## tetragonal rutile tin dioxide, F$_{\mathrm{O}}$–Al$_{\mathrm{Sn}}$ complex, charge +1, spin 1/2, about Cs symmetry, nucleus: Sn with 6 O at 2.06 to 2.07 Å, 4.62 Å from the atom with the most spin
hybrid DFT (HSE06) results
remark: the isotropic part lacks core polarization
isotropic ¹¹⁹Sn hyperfine coupling constant A$_{iso}$: 14.7 MHz
anisotropic part (A∥ − a)/2 of the ¹¹⁹Sn hyperfine interaction: 0.37 MHz